Computed values

LDA gives polar orthorhombic (Pca21) ZrO2 with Ca on 3.12% of the cation sites and compensating vacancies on 1.56% of the O sites ((111) film at +1% biaxial strain, one quasi-random Zr31CaO63 cell, uniform polarization reversal with oxygen crossing the cation planes, through Pbcm) (remark: not checked against measurements) a ΔE$_{sw}$ (switching barrier) of 140.7 meV per formula unit, an E$_{reversed}$ − E$_{initial}$ (dopants fixed in place) of -0.3 meV per formula unit and a spontaneous polarization P$_{s}$ (half the switched charge along c) of 66.7 μC/cm².